## monoclinic zirconia, La replacing Zr complexed with Nb replacing Zr (La_Zr–Nb_Zr), charge +1, spin 1/2, about C1 symmetry, nucleus: Zr with 7 O at 2.03 to 2.26 Å, 2.26 Å from the atom with the most spin
DFT-HSE06 results
remark: a lower, rearranged state exists; the isotropic part is numerically unsure by about 3 MHz; the isotropic part lacks core polarization
isotropic component of the ⁹¹Zr hyperfine tensor: 4.75 MHz

## zinc-blende gallium arsenide, Zr replacing Ga (Zr_Ga), charge 0, spin 1/2, about D2 symmetry, nucleus: Zr with 4 As at 2.61 Å, part of the defect and with the most spin
r²SCAN on HSE06 geometries results
remark: hardly checked against measurements for such a metal; another electronic state than HSE06's; much of the isotropic part may be the PAW potential's error; the isotropic part is numerically unsure by about 3 MHz; the orbital term is left out, and may be large; the isotropic part lacks core polarization; in a test radical the isotropic part was over 25% off the all-electron value
isotropic component of the ⁹¹Zr hyperfine tensor: 10.5 MHz

## wurtzite aluminum nitride, Zr replacing Al complexed with the Al vacancy (Zr_Al–V_Al), charge +1, spin 3/2, about Cs symmetry, nucleus: Zr with 5 N at 1.96 to 2.93 Å, part of the defect, 4.45 Å from the atom with the most spin
DFT-HSE06 results
remark: the ground state is unsure; the isotropic part is numerically unsure by about 3 MHz; the isotropic part lacks core polarization
isotropic component of the ⁹¹Zr hyperfine tensor: 1.39 MHz

## HfO2 in Pca21, Zr on Hf's site next to interstitial O, charge -1, spin 1/2, about C1 symmetry, nucleus: Zr with 8 O at 2.05 to 2.32 Å, part of the defect, 4.3 Å from the atom with the most spin
PBEsol on HSE06 geometries results
remark: this charge is never the stable one; the isotropic part is numerically unsure by about 3 MHz; the electron may be partly the host's own; the isotropic part lacks core polarization
isotropic component of the ⁹¹Zr hyperfine tensor: -5.63 MHz

## ordered Hf0.5Zr0.5O2 in No. 7, Al replacing Zr complexed with Ti replacing Hf (Al_Zr–Ti_Hf), polar orthorhombic phase, Hf and Zr in alternate (001) planes, charge -2, spin 1/2, about C1 symmetry, nucleus: Zr with 7 O at 2.05 to 2.23 Å, 3.4 Å from the atom with the most spin
DFT-HSE06 results
remark: hardly checked against measurements for such a metal; the isotropic part is numerically unsure by about 3 MHz; the isotropic part lacks core polarization
isotropic component of the ⁹¹Zr hyperfine tensor: -6.28 MHz

## α-quartz silica, Ga replacing Si complexed with Zr replacing Si (Ga_Si–Zr_Si), charge 0, spin 1/2, about C1 symmetry, nucleus: Zr with 4 O at 1.90 to 2.05 Å, part of the defect, 2.05 Å from the atom with the most spin
DFT-HSE06 results
remark: HSE06, which gave the structure, may spread the hole too far; the isotropic part is numerically unsure by about 3 MHz; the isotropic part lacks core polarization
isotropic component of the ⁹¹Zr hyperfine tensor: 16.3 MHz

## A-lanthanum oxide, F replacing O complexed with Zr replacing La (F_O–Zr_La), charge +1, spin 1/2, on the O site with 6 La at a mean 2.73 Å, about C1 symmetry, nucleus: Zr with 5 O at 2.06 to 2.16 Å, part of the defect and with the most spin
DFT-HSE06 results
remark: hardly checked against measurements for such a metal; much of the isotropic part may be the PAW potential's error; the isotropic part is numerically unsure by about 3 MHz; the orbital term is left out, and may be large; the isotropic part lacks core polarization
isotropic component of the ⁹¹Zr hyperfine tensor: -50.9 MHz